One H2O molecule in amorphous-phase Ta2O5 (at the bottleneck of one simulation cell, centered 1.58 Å from the nearest atom of the unperturbed glass, shortest guest–host contact H···O 1.45 Å) was studied in r2SCAN on r2SCAN+rVV10 geometries (remark: not checked against measurements; a learned potential made the glass; bonds of the glass change; for the intact gas, which may also react with the glass; the gas reacts beyond the saddle; one of the path's saddles is unconfirmed, so the barrier may be too low; a lower path may be missing), where its barrier to permeation (highest point of the easiest path through the glass, relative to the free gas) equals 1.80 eV and its barrier to diffusion (highest point of the easiest path through the glass, relative to the lowest site) equals 2.34 eV.
Within ωB97M-V/C-PCM//B3LYP-D4 with no outer waters, the reaction [Y(H2O)8]³⁺ + C3H2O4²⁻ ⇌ [Y(C3H2O4)(H2O)5]⁺ + 3 H2O in aqueous solution (ligand, in any protonation state: malonate) (remark: the same calculation in ωB97M-V/SMD missed its lab check) is found to have a log10 of the binding constant at 25 °C of 22.8.
Within r2SCAN on r2SCAN+rVV10 geometries, P-doped 2H-MoTe2 (P63/mmc, 6.25% of Te sites substituted, 1.6×10²¹ cm⁻³) (layered bulk, neutral dopants in a periodic supercell, undoped r2SCAN+rVV10 lattice parameters, without SOC) (remark: not checked against measurements; its carriers are neither clearly free nor bound) is found to have an energy of the conduction valley at K relative to the band edge (undoped host) of 0.139 eV, a change on doping in the energy of the conduction valley at K relative to the band edge of -0.134 eV and a depth of the valence valley at K below the valence band edge (undoped host) of 0.071 eV.
Within ωB97X-D3(BJ), the transition state of the gas-phase reaction MoO2Br2 + SiF(OH)(OSiH3)2 → MoO2(OSiF(OSiH3)2)Br + HBr (singlet path; second reactant: a molecular model of a silanol beside a fluoride; surface modeled: silica) is found to have a H-Br distance (forming bond) of 1.55 Å and a H-Br Mayer bond order (forming bond) of 0.69.
Within LAK on r2SCAN geometries, an O atom (bonded to 3 Ga; 2.98 Å from the defect) at an O vacancy (charge +2; the missing O was bonded to 1 In and 2 Ga; nearest metals Ga at 2.3 Å, Ga at 2.3 Å, Ga at 2.6 Å, Ga at 2.8 Å and In at 3.1 Å) in indium gallium oxide (amorphous, 1 In per 1 Ga) (remark: such values missed their lab check; a learned potential made the glass) is found to have a quadrupole coupling C_Q of ¹⁷O of 5.89 MHz.
the gas-phase dissociative ionization e⁻ + Rh(Me-amd)2 → Rh(Me-amd)⁺ + Me-amd + 2 e⁻ (Me-amd: N,N'-dimethylacetamidinato) was studied in r2SCAN-D4//ωB97X-D3(BJ) (remark: not checked against measurements), where its thermochemical threshold energy at 0 K equals 10.16 eV.
A Ru interstitial in corundum (aluminum oxide) (global-minimum configuration found for each charge state) was studied in HSE (remark: the supercell may bias an open shell's anisotropy; not checked against measurements), where its change in formation energy at a hydrostatic volume change of -1.5% (charge +3, Fermi level at the valence band top) equals 467 meV, its change in formation energy at a hydrostatic volume change of +1.5% (charge +3, Fermi level at the valence band top) equals -451 meV, its change in formation energy at -2% biaxial strain in the (001) plane (charge +3, Fermi level at the valence band top) equals 694 meV, its change in formation energy at +2% biaxial strain in the (001) plane (charge +3, Fermi level at the valence band top) equals -35 meV, its change in formation energy at -1% strain under uniaxial stress along [100] in the most favourable orientation (charge +3, Fermi level at the valence band top) equals 117 meV and its change in formation energy at +1% strain under uniaxial stress along [100] in the most favourable orientation (charge +3, Fermi level at the valence band top) equals 0 meV.
Within HSE06 ΔSCF on r2SCAN+rVV10 geometries, an N atom (in C4H12NSi; bonded to H, C and Si; accepting an H bond from O, donating an H bond to O) of the adsorbed product of the step O-H* + SiH2(NHtBu)2 → O-SiH2(NHtBu)* + tBuNH2 on α-cristobalite SiO2 (101) with silanol number αOH = 4.9 nm⁻² (single silanols) (surface concentration Γ = 0.61 nm⁻²) (remark: its lab check passed, but had no case like this; the product may have lower forms) is found to have a core-level N 1s binding energy (from the vacuum level of the adsorbate-free surface, calibrated to one measured line) of 404.08 eV.